We ran LAK on r2SCAN geometries on an O atom (bonded to 4 In; to 3 In and 1 Zn without the defect; 2.44 Å from the defect) at an O vacancy with one H 2.3 Å away (charge -1; as H on metal; the missing O was bonded to 1 In and 3 Zn; the metals nearest to the vacant site are In at 1.5 Å, Zn at 1.7 Å, Zn at 1.9 Å, Zn at 2.4 Å and Zn at 3.4 Å) in amorphous indium zinc oxide with an atomic In:Zn ratio of 1:1 (remark: such values missed their lab check; a learned potential made the glass; it may ionize in a larger cell; metals trap two of the electrons, and in HSE06 such forms are almost never as stable as charge +1) and found that its quadrupole coupling C_Q of ¹⁷O is 3.05 MHz.

We ran HSE06 on r2SCAN geometries on an O atom (bonded to 3 Ga; 3.59 Å from the defect) at interstitial H (charge +1; as a hydroxyl; nearest metals Ga at 2.3 Å, Ga at 2.8 Å, Ga at 2.9 Å, Zn at 2.9 Å and Ga at 3.1 Å) in amorphous gallium zinc oxide with an atomic Ga:Zn ratio of 5:1 (remark: such values missed their lab check; a learned potential made the glass) and found that its quadrupole coupling C_Q of ¹⁷O is 4.99 MHz.